Compound, Case, Theory, Remark, ε_vert(0 → +1) − E_VBM of 4H-SiC [eV], Lattice relaxation energy following the vertical 0 → +1 transition [eV], Mass-weighted distortion ΔQ (+1/0) [amu^½ Å]
H_i near the SiO₂/4H-SiC(0001) and (000-1) interfaces (structure model 3), "d = 4.9 Å into 4H-SiC, interface 1, 4H-SiC (0001) (Si face)/SiO₂, q = +1: bonded to 1 C + 1 Si, q = -1: bonded to 3 Si", HSE06, one site in one model; a metastable level; this method missed its lab check; includes rebonding, -0.19, 2.62, 2.2